Simulation summary

With MACE-MPA-0 (machine-learned potential), we obtain for a Ga-on-Si substitution in S4Sc5Si in I4/m, No. 87 (1 in 4) a substitution energy of 0.5 eV.
Calculations on S substituting for Cl in Sr3SiCl2 in C2/m (1 in 10) with SCAN+rVV10 (remark: doubtful: it includes the strain energy of another functional's geometry) yield a substitution energy of -0.3 eV.
With r2SCAN, we obtain for Mg substituting for In in AuAg3In in R3m (1 in 7) (remark: doubtful) a substitution energy of -0.7 eV.
Calculations on a Se-on-P substitution in AsCdPSn in P1, No. 1 (1 in 10) with HSE06 (remark: doubtful: it includes the strain energy of another functional's geometry) yield a substitution energy of 0.0 eV.